DFT-HSE06 run on wurtzite GaN (P63mc), As on N's site next to Mn on Ga's site, charge -1, spin 5/2, about C3v symmetry, nucleus: Ga with 4 N at 1.90 to 1.99 Å, 2.84 Å from the atom with the most spin, mean of 3 alike (remark: the isotropic part lacks core polarization) finished: ⁶⁹Ga principal hyperfine coupling constant (smallest in magnitude) = 0.42 MHz, intermediate-magnitude principal value of the ⁶⁹Ga hyperfine tensor = 1.43 MHz, principal value of A(⁶⁹Ga) with the greatest magnitude = 2.44 MHz